First-principles data

BaUO₃ (barium uranate(IV)) in Imma, No. 74 | r2SCAN | density: 8.15 g/cm3 | formation energy ΔEcp relative to the most competing phases: -37 meV per atom | cohesive energy per atom: 6.62 eV per atom; vs expt.: BaUO3 (cubic perovskite, Pm-3m): density 8.25 g/cm³
Li₂AuSb in F4̄3m, No. 216 | HSEsol | density: 8.11 g/cm3 | formation energy ΔEcp relative to the most competing phases: -34 meV per atom
CsCu₃I₄ in P2, No. 3 | r2SCAN+rVV10 | density: 4.96 g/cm3 | formation energy ΔEcp relative to the most competing phases: 40 meV per atom | cohesive energy per atom: 2.93 eV per atom
BaCuF₄ in Cmc2₁, No. 36 | r2SCAN | density: 5.33 g/cm3 | formation energy ΔEcp relative to the most competing phases: 0 meV per atom | cohesive energy per atom: 4.61 eV per atom
Mn₃FeSb₄ in P3̄m1, No. 164 | PBE | density: 7.65 g/cm3 | formation energy ΔEcp relative to the most competing phases: 23 meV per atom | cohesive energy per atom: 3.41 eV per atom | total DOS at the Fermi energy: 0.61 per eV per atom
ordered AgBr₀.₅Cl₁.₅ in R3̄m, No. 166 | r2SCAN | density: 4.41 g/cm3 | formation energy ΔEcp relative to the most competing phases: 54 meV per atom | cohesive energy per atom: 2.28 eV per atom
defect chalcopyrite HgAl₂Te₄ | PBE | density: 5.39 g/cm3 | formation energy ΔEcp relative to the most competing phases: -11 meV per atom | cohesive energy per atom: 2.77 eV per atom; vs expt.: density 5.79 g/cm³ (chalcopyrite type, tetragonal)
Hf₄FeP in P4/mcc, No. 124 | r2SCAN | density: 12.28 g/cm3 | formation energy ΔEcp relative to the most competing phases: 120 meV per atom | cohesive energy per atom: 6.10 eV per atom | total DOS at the Fermi energy: 0.68 per eV per atom
BeSbF₅ in P1, No. 1 | r2SCAN+rVV10 | density: 3.92 g/cm3 | formation energy ΔEcp relative to the most competing phases: 22 meV per atom | cohesive energy per atom: 4.51 eV per atom
KMg₂PS in P3m1, No. 156 | r2SCAN | density: 2.05 g/cm3 | formation energy ΔEcp relative to the most competing phases: 5 meV per atom
Pb₅Ta₂O₈I₄ in P1, No. 1 | r2SCAN+rVV10 | density: 7.88 g/cm3 | cohesive energy per atom: 5.01 eV per atom
aluminum orthophosphate-34 | r2SCAN+rVV10 | density: 1.48 g/cm3 | formation energy ΔEcp relative to the most competing phases: 50 meV per atom | cohesive energy per atom: 5.95 eV per atom; vs expt.: AlPO4 (berlinite, hexagonal, P3121): density 2.618 g/cm³ (X-ray)
K4Cr3F12 in P4/mmm | r2SCAN+U | density: 3.30 g/cm3
MnFe2Se4 in I-4 | r2SCAN | density: 4.65 g/cm3 | cohesive energy per atom: 3.74 eV per atom
Co(AsF₆)F₂ in P1̄, No. 2 | r2SCAN+U | density: 3.72 g/cm3 | formation energy ΔEcp relative to the most competing phases: 36 meV per atom
NiCo2SiS4 in I-42m | r2SCAN | density: 4.05 g/cm3 | cohesive energy per atom: 4.34 eV per atom | total DOS at the Fermi energy: 0.101 per eV per atom
Hf4Zr2N in C2/m | r2SCAN | density: 10.79 g/cm3 | cohesive energy per atom: 6.54 eV per atom | total DOS at the Fermi energy: 0.688 per eV per atom
V₄WO₁₃ in Pmm2, No. 25 | r2SCAN | density: 4.26 g/cm3 | formation energy ΔEcp relative to the most competing phases: 19 meV per atom | cohesive energy per atom: 5.95 eV per atom
ordered Ba₁.₅Sr₀.₅TiReO₆ in P4/mmm, No. 123 | r2SCAN | density: 7.55 g/cm3 | formation energy ΔEcp relative to the most competing phases: 13 meV per atom | cohesive energy per atom: 6.20 eV per atom | total DOS at the Fermi energy: 0.04 per eV per atom
Sr₂PdWO₆ in P2₁/c, No. 14 | r2SCAN+rVV10 | density: 7.15 g/cm3 | cohesive energy per atom: 5.84 eV per atom
Sr2Ge in Fm-3m | PBE | density: 3.63 g/cm3 | cohesive energy per atom: 2.83 eV per atom
Ba(OH)₂·H₂O in Cm, No. 8 | r2SCAN+rVV10 | density: 3.80 g/cm3 | formation energy ΔEcp relative to the most competing phases: 32 meV per atom | cohesive energy per atom: 4.14 eV per atom; vs expt.: Ba(OH)2(H2O) (phase not stated): density 3.743 g/cm³ (298 K)
ScPt₂Ga in Fm3̄m, No. 225 | PBE | density: 12.71 g/cm3 | formation energy ΔEcp relative to the most competing phases: 35 meV per atom | cohesive energy per atom: 5.40 eV per atom | total DOS at the Fermi energy: 0.45 per eV per atom
Na₃FeO₄ (sodium ferrate(V)) in C2/m, No. 12 | r2SCAN+U | density: 3.64 g/cm3 | total DOS at the Fermi energy: 0.26 per eV per atom
Cd2FeO4 in Pbam | r2SCAN+U | density: 7.00 g/cm3 | formation energy ΔEcp relative to the most competing phases: 65 meV per atom | total DOS at the Fermi energy: 0.15 per eV per atom
CsMgScF6 in Imma | r2SCAN | density: 3.57 g/cm3 | formation energy ΔEcp relative to the most competing phases: -19 meV per atom | cohesive energy per atom: 5.19 eV per atom
Ca₂LaCu in Pnma, No. 62 | PBE | density: 3.64 g/cm3 | formation energy ΔEcp relative to the most competing phases: 52 meV per atom | cohesive energy per atom: 2.93 eV per atom | total DOS at the Fermi energy: 1.18 per eV per atom
RhNb₃S₆ in P6₃22, No. 182 | r2SCAN | density: 5.46 g/cm3 | formation energy ΔEcp relative to the most competing phases: -1 meV per atom | cohesive energy per atom: 5.44 eV per atom | total DOS at the Fermi energy: 0.29 per eV per atom
Cs₅GdTe₄ in P4̄m2, No. 115 | PBE | density: 3.58 g/cm3 | formation energy ΔEcp relative to the most competing phases: 63 meV per atom | cohesive energy per atom: 2.82 eV per atom
Zr₂B in P6₃/mmc, No. 194 | r2SCAN | density: 6.28 g/cm3 | cohesive energy per atom: 6.33 eV per atom | total DOS at the Fermi energy: 0.83 per eV per atom
CsSrTeCl in P4/nmm, No. 129 | r2SCAN | density: 4.05 g/cm3 | formation energy ΔEcp relative to the most competing phases: 41 meV per atom | cohesive energy per atom: 3.61 eV per atom
Ti₂Ru₄SiB in P4/mmm, No. 123 | r2SCAN | density: 8.82 g/cm3 | formation energy ΔEcp relative to the most competing phases: 204 meV per atom | cohesive energy per atom: 6.27 eV per atom | total DOS at the Fermi energy: 0.51 per eV per atom